DFT results

reaction RuH(CO)3(g) + e⁻ → Ru(CO)3⁻(g) + H(g) by CCSD(T)//ωB97X-D3(BJ) (remark: not checked against measurements) => thermochemical threshold energy at 0 K 0.75 eV
NH2/NH-terminated β-Si3N4(0001) (6.0 and 6.0 nm⁻², respectively), etch step (*N)2(*NH)Si(NH2) + HF(g) + NH3(g) → (*N)2SiF(NH2)···*NH2 + NH3(g) (HF adding across the Si-N back bond (to *NH), with NH3 as the proton's relay), 1.50 nm² cell by transition-state theory on HSE06-D3(BJ)//r2SCAN+rVV10 (remark: r2SCAN+rVV10 missed its lab check on barriers; a lower path may exist) => log10 of the rate constant of crossing the barrier in s⁻¹ (from the adsorbed state, 25 °C) -14.2, log10 of the rate constant of crossing the barrier in s⁻¹ (from the adsorbed state, 250 °C) -3.3, log10 of the rate constant of crossing the barrier in s⁻¹ (from the adsorbed state, 600 °C) 2.5
amorphous InGaZnO4 generated with a cooling rate of 270 K/ps, O atom (bonded to 2 In and 2 Zn; 3.88 Å from the defect) at an O vacancy holding one H (charge +1; as H on metal; the missing O was bonded to 2 In and 2 Ga; nearest metals Ga at 1.9 Å, In at 2.2 Å, Ga at 2.6 Å, In at 2.8 Å and In at 3.5 Å) by r2SCAN (remark: not checked against measurements; a learned potential made the glass; without the cell's charged background, about 0.2 eV higher per unit of positive charge; with the core hole its sign may differ) => initial-state O 1s binding-energy shift (relative to its element's mean in the defect-free film) -0.16 eV, initial-state O 1s binding-energy shift (relative to the same atom without the defect) -0.07 eV
clean C54-TiSi2(001), MoO2Cl2 adsorbed on a full inhibitor layer of pyridine (bound by pyridine → C5H4N* + H*; 3.8 per nm²), 1.57 nm² cell, gas at 10 Pa by transition-state theory on rev-vdW-DF2//r2SCAN+rVV10 (remark: not checked against measurements; it binds more strongly between the inhibitors; the adsorbed precursor is ionized, so this holds only at about one per cell; the slab has a lower form; with estimated vibrations) => log10 of the equilibrium fractional coverage by the intact molecule, ignoring reactions (400 °C) -5.3
bare (0001) face of ruthenium, reaction Ru(EtCp)2 → C14H17Ru* + H* (by C-H scission; Ru(EtCp)2 = bis(ethylcyclopentadienyl)ruthenium) at a full inhibitor layer of N,N-dimethylaniline (bound by PhNMe2 → C8H10N* + ½ H2; 1.9 per nm²), 1.57 nm² cell by r2SCAN+rVV10 (remark: not checked against measurements) => transition-state energy (relative to the separated reactants) 0.76 eV, activation barrier (from the adsorbed state) 1.65 eV, shift of the transition-state energy by the inhibitor (inhibited less uninhibited surface, each at its best site) 3.05 eV, reaction energy (from the separated reactants to the adsorbed products) 0.44 eV
the gas-phase dissociation c-C4HF7 → C4HF6 (SMILES F[C]1C(F)C(F)(F)C1(F)F) + F, parent molecule: heptafluorocyclobutane by r2SCAN-D4//ωB97X-D3(BJ) (remark: not checked against measurements) => bond dissociation energy at 0 K 4.75 eV
α-quartz SiO2(0001) with 9.7 geminal silanols per nm², ordered monolayer of the aminosilane C14H16F17NSi (O-H* + R-SiMe2(NMe2) → O-SiMe2R* + HNMe2, R = 1H,1H,2H,2H-perfluorodecyl), 1.95 molecules per nm², 2 per cell by r2SCAN+rVV10 on rev-vdW-DF2 geometries (remark: this kind of calculation missed its lab check; such changes were mostly too negative) => change in work function on coating (the step in the vacuum level, with no band bending) -0.20 eV
aqueous silicon–carbon bond hydrolysis facilitated by 1,2-diaminoethane in the SiF3–CH3 cluster representing a low-κ organosilicate, 3 further explicit waters, etchant at 1 mol/L, associative path by ωB97M-V/C-PCM//B3LYP-D4 (remark: this method missed its lab check) => Gibbs energy barrier at 25 °C (largest rise from the reactants or any minimum reached first) 140.7 kJ/mol, log10 of the Eyring rate per bond in s⁻¹ (25 °C, 1 mol/L of etchant) -11.9
bare m-ZrO2(-111) surface, F atom (bonded to Zr of the surface) of reacted hexafluorobutadiene (split into C4F4 (on O and Zr) and 2 × F (on Zr)), coverage 0.75 per nm² by r2SCAN on r2SCAN+rVV10 geometries (remark: other products may be lower) => Bader charge of F (ground state) -0.71 e, Bader charge of F (with the core hole, counting its charge) 0.02 e, adsorbate's gain of Bader electrons with the core hole (which overstates the charge transfer) 0.22
gas-phase dissociation Rh(MeCp)(CO)2 → Rh(MeCp)(CO) + CO by r2SCAN-D4//ωB97X-D3(BJ) (remark: not checked against measurements; a ground state's spin is unsure) => bond dissociation energy at 0 K 2.56 eV
4H-silicon carbide, B-on-C substitution (B_C), 4H polytype, charge +1, spin 1, on the quasi-cubic site of C, about Cs symmetry, nucleus: Si with 3 C at 1.88 to 1.89 Å and 1 B at 1.93 Å, 1.93 Å from the atom with the most spin by PBEsol on HSE06 geometries (remark: the ground state is unsure; the isotropic part lacks core polarization) => isotropic ²⁹Si hyperfine coupling a 11.3 MHz, axial ²⁹Si hyperfine coupling b (A∥ = a + 2b) 0.27 MHz
Si(100)-(2×1):H with H–Si–Si–H dimers, C atom (in COS; bonded to O and S, and to Si of the surface) of reacted COS (inserted into a surface Si-Si bond), coverage 0.85 per nm² by r2SCAN ΔSCF on r2SCAN+rVV10 geometries (remark: its lab check passed, but had no case like this; other products may be lower; less sure, as electrons probably drifted into a level that the hole pulls down) => core-level C 1s binding energy (from the vacuum level of the adsorbate-free surface, calibrated to one measured line) 291.18 eV
clean α-Al2O3(0001), Al atom (in CH3Al; bonded to C, and to 3 O of the surface) of reacted AlMe3 (split into CH3Al (on O) and 2 × CH3 (on Al)), coverage 0.73 per nm² by PBEsol ΔSCF on r2SCAN+rVV10 geometries (remark: its lab check passed, but had no case like this; other products may be lower) => core-level Al 2p3/2 binding-energy shift (relative to the substrate's own line) 0.27 eV
oxygen interstitial defect in a-In-Ga-O, In/Ga = 2/1, at a site where it rests at charge 0 as a peroxide ion, with O bonded to Ga at 1.98 Å, In at 2.30 Å, In at 2.32 Å, and O bonded to Ga at 2.13 Å, In at 2.13 Å, Fermi level at the conduction band minimum, against ½O2 by HSE06 (remark: a learned potential made the glass; not checked against measurements, and a related check on crystals missed; one site in one model) => formation energy (charge 0) 1.20 eV, formation energy (charge -2) -0.56 eV
bare (110) face of molybdenum, reaction PhSH → SPh* + H* (by S-H scission; PhSH = benzenethiol), 1.12 nm² cell, gas at 10 Pa by transition-state theory on rev-vdW-DF2//r2SCAN+rVV10 (remark: this method missed its lab check on sticking probabilities; an upper limit; no saddle was found) => log10 of the net rate per site in s⁻¹, ignoring competing reactions (150 °C) 4.4, log10 of the net rate per site in s⁻¹, ignoring competing reactions (250 °C) 4.3, log10 of the net rate per site in s⁻¹, ignoring competing reactions (350 °C) 4.3, log10 of the net rate per site in s⁻¹, ignoring competing reactions (450 °C) 4.3
adsorbed TiF2 on Al-terminated Al3Ti(110) by rev-vdW-DF2 => net Bader charge on the adsorbate -0.70 e, work function change on adsorption (one adsorbate per 1.4 nm²) -0.06 eV, highest harmonic wavenumber of the adsorbate 504 cm-1